Computed values

Q: What does kinetic Monte Carlo on r2SCAN (VASP) give for the oxygen adlayer formed by exposing W(110) to 9.5 langmuirs of O$_{2}$ at 300 K?
A: The coverage of adsorbed oxygen is 0.24 ML.

Task: estimate the kinetic Monte Carlo on r2SCAN (VASP) result for the oxygen adlayer formed by exposing Rh(111) to 10 langmuirs of O$_{2}$ at 450 K.
Answer: coverage of adsorbed oxygen 0.24 ML

Task: estimate the kinetic Monte Carlo on the mean of r2SCAN and BEEF-vdW result for the oxygen adlayer formed by exposing Al(111) to 10 langmuirs of O$_{2}$ at 450 K (remark: a bulk oxide is more stable).
Answer: coverage of adsorbed oxygen 0.61 ML

Task: estimate the kinetic Monte Carlo on r2SCAN (VASP) result for O/Mo(1 ML)/W(110) (3 L O$_{2}$ dosed at 300 K).
Answer: coverage of adsorbed oxygen 0.09 ML